Computed values

CeScSi (space group I4/mmm, No. 139) / MACE-MPA-0 (machine-learned potential) / formation energy: -0.54 eV atom⁻¹
AgIn (space group P6/mmm, No. 191), Au atom occupying an Ag lattice site (Au_Ag), 1 in 18 / SG4 (remark: doubtful: it includes the strain energy of another functional's geometry) / substitutional energy: -0.32 eV
YIr3B2 (space group P6/mmm), C substituting for B, 1 in 12 / GGA-PBEsol / electronic DOS in a window of about ±0.4 eV centered on the Fermi energy: 0.333 states/eV per atom
MgNi2O4 (space group I41/amd, No. 141), Ga atom occupying a Mg lattice site (Ga_Mg), 1 in 4 / r2SCAN meta-GGA / computed occupied-unoccupied gap: 0.000 eV
Sc7CBr12 (space group R3), Bi substituting for Sc (6-fold site), 14.3% Bi / DFT-LDA (remark: doubtful: a missing or small moment may come from starting with too little spin, or none) / electronic DOS in a window of about ±0.4 eV centered on the Fermi energy: 0.385 states/eV per atom
SrNiSn2Ge (space group I4mm, No. 107) / GGA-PBEsol / electronic DOS in a window of about ±0.4 eV centered on the Fermi energy: 0.322 states/eV per atom
(1 1 0) NbCo2Cu surface (space group Fm-3m, No. 225), 6.1 Å film / HSE06 hybrid DFT / electronic DOS in a window of about ±0.2 eV centered on the Fermi energy: 0.612 states/eV per atom
Ag2HgSI2 (space group Cmc21, No. 36) / PET-OMat-S (machine-learned potential) / bulk modulus K: 20 GPa
(11-20) YTaN2 surface (space group P63/mmc, No. 194), 6.3 Å film / r²SCAN+SOC / computed energy gap: 0.00 eV
FrSeO2F (space group P21/m, No. 11) / HSE06 hybrid DFT / formation energy: -1.53 eV atom⁻¹
Zr3O (space group R-3c, No. 167), H atom occupying an O lattice site (H_O), 1 in 8 / HLE17 / electronic DOS in a window of about ±0.4 eV centered on the Fermi energy: 0.744 states/eV per atom
La3InSn3 (space group C2/m), (001) surface, 14.7 Å film / r2SCAN meta-GGA / electronic DOS in a window of about ±0.2 eV centered on the Fermi energy: 0.487 states/eV per atom